PBEsol on HSE06 geometries gives the complex formed by a W-for-Hf substitution and a C-for-O substitution in m-HfO2 (charge +1, spin 1/2, on the O site with 4 Hf at a mean 2.20 Å, about C1 symmetry, nucleus: O with 3 Hf at 2.15 to 2.27 Å, 1 W at 2.20 Å, 1 C at 2.44 Å and 1 O at 2.44 Å, 2.44 Å from the atom with the most spin) (remark: this charge is never the stable one) a ¹⁷O Fermi contact term of -34.8 MHz, a ¹⁷O anisotropic hfi parameter (A∥ − a)/2 of -15.5 MHz, a quadrupolar coupling constant χ of oxygen-17 of -2.81 MHz and an atomic spin population (Voronoi partitioning) of 0.100 electrons.
DD-PBE0 on HSE06 geometries gives the complex formed by a Sn-for-Si substitution and a S-for-O substitution in alpha-quartz SiO2 [P3221, No. 154] (charge -1, spin 1/2, about C1 symmetry, nucleus: O with 1 Si at 1.58 Å and 1 Sn at 1.98 Å, 1.98 Å from the atom with the most spin) a ¹⁷O Fermi contact term of -35.9 MHz, a ¹⁷O anisotropic hfi parameter (A∥ − a)/2 of -5.46 MHz, a quadrupolar coupling constant χ of oxygen-17 of -4.54 MHz and an atomic spin population (Voronoi partitioning) of 0.032 electrons.
HSE06 gives a Si-for-Al substitution in theta-Al2O3 (charge 0, spin 1/2, on the Al site with 4 O at a mean 1.77 Å, about C1 symmetry, nucleus: O with 1 Si at 1.75 Å and 3 Al at 1.99 to 2.07 Å, 1.75 Å from the atom with the most spin) (remark: this charge is never the stable one) a ¹⁷O Fermi contact term of -115 MHz, a ¹⁷O anisotropic hfi parameter (A∥ − a)/2 of -9.63 MHz, a quadrupolar coupling constant χ of oxygen-17 of -2.97 MHz, a η_EFG of 0.27, an atomic spin population (Voronoi partitioning) of 0.078 electrons and a s-projected spin magnetization within the atom's PAW sphere of 0.012 electrons.
HSE06 gives the complex formed by a Ta-for-Zr substitution and a La-for-Zr substitution in monoclinic ZrO2 [P21/c, No. 14] (charge -1, spin 1/2, about C1 symmetry, nucleus: O with 1 Zr at 2.02 Å, 1 Ta at 2.03 Å and 1 La at 2.41 Å, 2.03 Å from the atom with the most spin) a ¹⁷O Fermi contact term of 5.27 MHz, a ¹⁷O anisotropic hfi parameter (A∥ − a)/2 of -2.66 MHz, a quadrupolar coupling constant χ of oxygen-17 of -2.02 MHz, a η_EFG of 0.75, an atomic spin population (Voronoi partitioning) of 0.033 electrons and a s-projected spin magnetization within the atom's PAW sphere of -0.001 electrons.
r2SCAN on HSE06 geometries predicts that a Co-for-Hf substitution in HfZrO4 [Pc, No. 7] (polar orthorhombic phase, Hf and Zr in alternate (001) planes, charge -2, spin 3/2, about C1 symmetry, nucleus: O with 1 Hf at 2.09 Å, 2 Zr at 2.11 to 2.19 Å and 1 Co at 2.26 Å, 2.26 Å from the atom with the most spin) (remark: in a test radical the isotropic part was over 25% off the all-electron value) has a ¹⁷O Fermi contact term of -10.1 MHz and a ¹⁷O anisotropic hfi parameter (A∥ − a)/2 of -2.64 MHz.